Simulation summary

| compound | system | method | remark | result |
|---|---|---|---|---|
| NO/CoSi2(111) adlayer system with Si termination | surface cell area 1.12 nm² | optB88-vdW//rev-vdW-DF2 | not checked against measurements; the surface itself rearranges | average E_ads at 9.9 adsorbates/nm², negative for exothermic adsorption -2.00 eV; average E_ads at 10.8 adsorbates/nm², negative for exothermic adsorption -1.94 eV; average E_ads at 11.7 adsorbates/nm², negative for exothermic adsorption -1.76 eV |
| AlBrI3* dissociation to AlI3* + Br* on the (110) face of the γ phase of TiAl, Al-terminated | - | rev-vdW-DF2 | a reactant or product has no intact minimum | Al–Br distance in the transition state, breaking bond 4.62 angstrom; imaginary frequency of the transition state (magnitude, rigid slab) 11 cm-1; net Bader charge on the adsorbate in the activated complex -2.48 e; zero-point energy correction to the forward activation energy 0.00 eV |
| bare Mo(110) | ordered monolayer of the alkyne C12H5F17 (R-C≡CH → RCC* + ½ H2, R = 1H,1H,2H,2H-perfluorodecyl), 3.58 molecules per nm², 1 per cell | r2SCAN+rVV10 on rev-vdW-DF2 geometries | not checked against measurements | monolayer formation energy per molecule from the uncoated substrate and the vapor (negative values favorable) -4.57 eV; WF of the uncoated surface 4.76 eV |
| amorphous In-Ga-Zn-O (In:Ga:Zn = 3:1:1) | O atom (bonded to 2 In, 1 Ga and 1 Zn; 3.86 Å from the defect) at an O vacancy (charge 0; the missing O was bonded to 3 In; nearest metals In at 1.9 Å, In at 1.9 Å, In at 2.0 Å, Ga at 3.5 Å and In at 3.8 Å) | HSE06 on r2SCAN geometries | such values missed their lab check; a learned potential made the glass | ¹⁷O C_Q 3.08 MHz |